Calculated properties

| Crystal | System | Theory | Remark | Segregation energy from an interstitial site in bulk Rh (negative if bound) (most stable site) [eV] |
|---|---|---|---|---|
| C at the Σ11 (113)[1-10] symmetric tilt grain boundary in fcc Rh | one solute atom per 0.84 nm² | PBEsol | the same calculation in r2SCAN missed its lab check | -0.42 |